Calculated properties

BaTiAs₂O₈ (P-3, trigonal)
functional: MACE-MPA-0 (machine-learned potential)
arithmetic mean of the Voigt and Reuss shear moduli: 22.35 GPa
isotropic Young's modulus in the Voigt–Reuss–Hill (VRH) scheme: 56.60 GPa
elastic modulus C11: 83.35 GPa
elastic modulus C12: 11.42 GPa
elastic modulus C13: 30.43 GPa
elastic modulus C33: 53.32 GPa

BaSrHgSi (F-43m, cubic)
functional: BEEF-vdW
arithmetic mean of the Voigt and Reuss shear moduli: 20.26 GPa
isotropic Young's modulus in the Voigt–Reuss–Hill (VRH) scheme: 49.76 GPa
elastic modulus C11: 60.18 GPa
elastic modulus C12: 15.67 GPa
elastic modulus C44: 19.03 GPa
ν_VRH: 0.228

Ru₃RhNiAl₅ (P4mm, tetragonal)
functional: r2SCAN
arithmetic mean of the Voigt and Reuss shear moduli: 115.4 GPa
isotropic Young's modulus in the Voigt–Reuss–Hill (VRH) scheme: 292.1 GPa
elastic modulus C11: 335.4 GPa
elastic modulus C12: 146.2 GPa
elastic modulus C13: 137.5 GPa
elastic modulus C33: 359.8 GPa

Pd₆Ni (C2/m, monoclinic)
functional: EAM (force field)
arithmetic mean of the Voigt and Reuss shear moduli: 51.23 GPa
isotropic Young's modulus in the Voigt–Reuss–Hill (VRH) scheme: 141.1 GPa
ν_VRH: 0.377
vL (polycrystal): 4.736 km s⁻¹
S-wave velocity of the polycrystalline material: 2.106 km s⁻¹
ΘD (elastic): 291.4 K

LaScCu₂O₄ (P-3m1, trigonal)
functional: SevenNet-l3i5 (machine-learned potential)
arithmetic mean of the Voigt and Reuss shear moduli: 23.78 GPa
isotropic Young's modulus in the Voigt–Reuss–Hill (VRH) scheme: 66.32 GPa
elastic modulus C11: 127.1 GPa
elastic modulus C12: 65.99 GPa
elastic modulus C13: 88.82 GPa
elastic modulus C33: 274.4 GPa

PbSnSTe (P4/mmm)
functional: PET-MAD-S 1.6 (machine-learned potential)
arithmetic mean of the Voigt and Reuss shear moduli: 22.84 GPa
isotropic Young's modulus in the Voigt–Reuss–Hill (VRH) scheme: 58.84 GPa
elastic modulus C11: 79.93 GPa
elastic modulus C12: 51.65 GPa
elastic modulus C13: 10.69 GPa
elastic modulus C33: 110.5 GPa

SnCd4SeTe4 (I4/mmm)
functional: PET-MAD-S 1.6 (machine-learned potential)
arithmetic mean of the Voigt and Reuss shear moduli: 24.54 GPa
isotropic Young's modulus in the Voigt–Reuss–Hill (VRH) scheme: 63.29 GPa
elastic modulus C11: 85.72 GPa
elastic modulus C12: 37.94 GPa
elastic modulus C13: 31.26 GPa
elastic modulus C33: 79.22 GPa

bismuth antimonide (R3m, rhombohedral)
functional: BEEF-vdW
arithmetic mean of the Voigt and Reuss shear moduli: 14.56 GPa
isotropic Young's modulus in the Voigt–Reuss–Hill (VRH) scheme: 36.89 GPa
elastic modulus C11: 68.99 GPa
elastic modulus C12: 20.93 GPa
elastic modulus C13: 17.04 GPa
elastic modulus C33: 23.89 GPa

Ti₂ZnN MAX phase
functional: PET-OMat-S (machine-learned potential)
arithmetic mean of the Voigt and Reuss shear moduli: 78.54 GPa
isotropic Young's modulus in the Voigt–Reuss–Hill (VRH) scheme: 194.6 GPa
elastic modulus C11: 245.8 GPa
elastic modulus C12: 68.15 GPa
elastic modulus C13: 68.40 GPa
elastic modulus C33: 216.5 GPa

MnSnCl₆ (P312, trigonal)
functional: MACE-MPA-0 (machine-learned potential)
remark: not the ground state
arithmetic mean of the Voigt and Reuss shear moduli: 15.50 GPa
isotropic Young's modulus in the Voigt–Reuss–Hill (VRH) scheme: 39.66 GPa
elastic modulus C11: 51.44 GPa
elastic modulus C12: 20.34 GPa
elastic modulus C13: 17.40 GPa
elastic modulus C33: 56.63 GPa

Cd₂Be₄Se₃Te₃ (P3m1, trigonal)
functional: PET-OMat-S (machine-learned potential)
arithmetic mean of the Voigt and Reuss shear moduli: 26.06 GPa
isotropic Young's modulus in the Voigt–Reuss–Hill (VRH) scheme: 66.81 GPa
elastic modulus C11: 80.68 GPa
elastic modulus C12: 30.02 GPa
elastic modulus C13: 31.00 GPa
elastic modulus C33: 121.8 GPa

Ca4Nb2O9 (P63/m)
functional: SevenNet-l3i5 (machine-learned potential)
arithmetic mean of the Voigt and Reuss shear moduli: 44.78 GPa
isotropic Young's modulus in the Voigt–Reuss–Hill (VRH) scheme: 116.4 GPa
elastic modulus C11: 194.5 GPa
elastic modulus C12: 97.15 GPa
elastic modulus C13: 52.65 GPa
elastic modulus C33: 120.4 GPa

Fe₄IrCuGe₂ (P-4m2, tetragonal)
functional: MACE-MPA-0 (machine-learned potential)
arithmetic mean of the Voigt and Reuss shear moduli: 44.05 GPa
isotropic Young's modulus in the Voigt–Reuss–Hill (VRH) scheme: 120.7 GPa
elastic modulus C11: 191.3 GPa
elastic modulus C12: 122.8 GPa
elastic modulus C13: 147.1 GPa
elastic modulus C33: 176.2 GPa

Cr₂TiVN₄ (Cm, monoclinic)
functional: PET-OMat-S (machine-learned potential)
arithmetic mean of the Voigt and Reuss shear moduli: 105.8 GPa
isotropic Young's modulus in the Voigt–Reuss–Hill (VRH) scheme: 278.1 GPa
ν_VRH: 0.315
vL (polycrystal): 8.082 km s⁻¹
S-wave velocity of the polycrystalline material: 4.204 km s⁻¹
ΘD (elastic): 673.9 K

Gd₂Rh₃Al (R-3m, rhombohedral)
functional: MACE-MPA-0 (machine-learned potential)
arithmetic mean of the Voigt and Reuss shear moduli: 43.97 GPa
isotropic Young's modulus in the Voigt–Reuss–Hill (VRH) scheme: 118.2 GPa
elastic modulus C11: 196.6 GPa
elastic modulus C12: 83.62 GPa
elastic modulus C13: 92.59 GPa
elastic modulus C33: 211.8 GPa

Pb₆SnSSe₆ (R3m, rhombohedral)
functional: MACE-MPA-0 (machine-learned potential)
arithmetic mean of the Voigt and Reuss shear moduli: 21.66 GPa
isotropic Young's modulus in the Voigt–Reuss–Hill (VRH) scheme: 55.92 GPa
elastic modulus C11: 72.10 GPa
elastic modulus C12: 26.18 GPa
elastic modulus C13: 35.57 GPa
elastic modulus C33: 62.19 GPa

AlGeTaO₆ (P4₂nm, tetragonal)
functional: SevenNet-0 (machine-learned potential)
arithmetic mean of the Voigt and Reuss shear moduli: 113.8 GPa
isotropic Young's modulus in the Voigt–Reuss–Hill (VRH) scheme: 289.1 GPa
elastic modulus C11: 290.6 GPa
elastic modulus C12: 161.5 GPa
elastic modulus C13: 144.4 GPa
elastic modulus C33: 427.1 GPa

Ag₂CdSnSe₃Te (Cm, monoclinic)
functional: N12
arithmetic mean of the Voigt and Reuss shear moduli: 14.33 GPa
isotropic Young's modulus in the Voigt–Reuss–Hill (VRH) scheme: 38.85 GPa
ν_VRH: 0.355
vL (polycrystal): 3.316 km s⁻¹
S-wave velocity of the polycrystalline material: 1.572 km s⁻¹
ΘD (elastic): 171.3 K

Ba2SrZr2SnO9 (P-3m1)
functional: SevenNet-0 (machine-learned potential)
arithmetic mean of the Voigt and Reuss shear moduli: 83.98 GPa
isotropic Young's modulus in the Voigt–Reuss–Hill (VRH) scheme: 212.0 GPa
elastic modulus C11: 258.4 GPa
elastic modulus C12: 91.10 GPa
elastic modulus C13: 96.40 GPa
elastic modulus C33: 254.4 GPa

Ni₄CoAl₅ (P4/mmm, tetragonal)
functional: PET-OMat-S (machine-learned potential)
arithmetic mean of the Voigt and Reuss shear moduli: 74.20 GPa
isotropic Young's modulus in the Voigt–Reuss–Hill (VRH) scheme: 192.8 GPa
elastic modulus C11: 208.8 GPa
elastic modulus C12: 133.1 GPa
elastic modulus C13: 139.0 GPa
elastic modulus C33: 202.9 GPa

Mg₅Hg₂Se₃Te₄ (R3m, rhombohedral)
functional: PET-OMat-S+D3(BJ) (machine-learned potential)
arithmetic mean of the Voigt and Reuss shear moduli: 12.89 GPa
isotropic Young's modulus in the Voigt–Reuss–Hill (VRH) scheme: 35.04 GPa
elastic modulus C11: 62.16 GPa
elastic modulus C12: 33.05 GPa
elastic modulus C13: 28.42 GPa
elastic modulus C33: 69.49 GPa

TaRuFeIn (F-43m, cubic), in the TaRuFeAl lattice
functional: MACE-MPA-0 (machine-learned potential)
arithmetic mean of the Voigt and Reuss shear moduli: 139.3 GPa
isotropic Young's modulus in the Voigt–Reuss–Hill (VRH) scheme: 369.9 GPa
elastic modulus C11: 513.0 GPa
elastic modulus C12: 278.9 GPa
elastic modulus C44: 156.6 GPa
ν_VRH: 0.327

PInO₃ (Pnma, orthorhombic)
functional: SevenNet-l3i5 (machine-learned potential)
arithmetic mean of the Voigt and Reuss shear moduli: 41.68 GPa
isotropic Young's modulus in the Voigt–Reuss–Hill (VRH) scheme: 106.5 GPa
ν_VRH: 0.278
vL (polycrystal): 5.074 km s⁻¹
S-wave velocity of the polycrystalline material: 2.814 km s⁻¹
ΘD (elastic): 405.1 K

LiCd2GaTe4 (I-42m), on the lattice of LiCd2InTe4
functional: PBEsol
arithmetic mean of the Voigt and Reuss shear moduli: 13.55 GPa
isotropic Young's modulus in the Voigt–Reuss–Hill (VRH) scheme: 34.95 GPa
elastic modulus C11: 38.54 GPa
elastic modulus C12: 20.82 GPa
elastic modulus C13: 22.23 GPa

Co₂CuIn₂ (I4/mmm, tetragonal)
functional: PET-OMat-S (machine-learned potential)
arithmetic mean of the Voigt and Reuss shear moduli: 29.03 GPa
isotropic Young's modulus in the Voigt–Reuss–Hill (VRH) scheme: 79.52 GPa
ν_VRH: 0.370
vL (polycrystal): 3.966 km s⁻¹
S-wave velocity of the polycrystalline material: 1.804 km s⁻¹
ΘD (elastic): 243.9 K

ThSnTe₃ (P2₁/m, monoclinic)
functional: MACE-MPA-0 (machine-learned potential)
arithmetic mean of the Voigt and Reuss shear moduli: 19.71 GPa
isotropic Young's modulus in the Voigt–Reuss–Hill (VRH) scheme: 50.10 GPa
ν_VRH: 0.271
vL (polycrystal): 2.982 km s⁻¹
S-wave velocity of the polycrystalline material: 1.672 km s⁻¹
ΘD (elastic): 170.1 K

AuAg₄ (Immm, orthorhombic)
functional: SevenNet-l3i5 (machine-learned potential)
arithmetic mean of the Voigt and Reuss shear moduli: 21.70 GPa
isotropic Young's modulus in the Voigt–Reuss–Hill (VRH) scheme: 60.82 GPa
ν_VRH: 0.402
vL (polycrystal): 3.383 km s⁻¹
S-wave velocity of the polycrystalline material: 1.371 km s⁻¹
ΘD (elastic): 176.1 K

W₃Se₄ (R-3, rhombohedral)
functional: GFN1-xTB (tight binding)
arithmetic mean of the Voigt and Reuss shear moduli: 15.68 GPa
isotropic Young's modulus in the Voigt–Reuss–Hill (VRH) scheme: 40.90 GPa
elastic modulus C11: 57.34 GPa
elastic modulus C12: 24.22 GPa
elastic modulus C13: 21.08 GPa
elastic modulus C33: 65.25 GPa

MgCd₂HgTe₄ (P3m1, trigonal)
functional: PET-OMat-S (machine-learned potential)
arithmetic mean of the Voigt and Reuss shear moduli: 12.62 GPa
isotropic Young's modulus in the Voigt–Reuss–Hill (VRH) scheme: 33.56 GPa
elastic modulus C11: 51.78 GPa
elastic modulus C12: 27.68 GPa
elastic modulus C13: 19.88 GPa
elastic modulus C33: 57.14 GPa

SrLa₂NbO₆ (R-3, rhombohedral)
functional: SevenNet-l3i5 (machine-learned potential)
arithmetic mean of the Voigt and Reuss shear moduli: 33.08 GPa
isotropic Young's modulus in the Voigt–Reuss–Hill (VRH) scheme: 86.95 GPa
elastic modulus C11: 168.2 GPa
elastic modulus C12: 81.34 GPa
elastic modulus C13: 48.81 GPa
elastic modulus C33: 78.70 GPa

Co₃CuAl₃ (R3m, rhombohedral)
functional: SevenNet-0 (machine-learned potential)
arithmetic mean of the Voigt and Reuss shear moduli: 49.74 GPa
isotropic Young's modulus in the Voigt–Reuss–Hill (VRH) scheme: 132.2 GPa
elastic modulus C11: 194.4 GPa
elastic modulus C12: 99.01 GPa
elastic modulus C13: 78.55 GPa
elastic modulus C33: 260.3 GPa

ZrNbPt₂Pd₄ (P4/mmm, tetragonal)
functional: SevenNet-0 (machine-learned potential)
arithmetic mean of the Voigt and Reuss shear moduli: 58.02 GPa
isotropic Young's modulus in the Voigt–Reuss–Hill (VRH) scheme: 158.9 GPa
elastic modulus C11: 310.7 GPa
elastic modulus C12: 152.3 GPa
elastic modulus C13: 164.0 GPa
elastic modulus C33: 251.9 GPa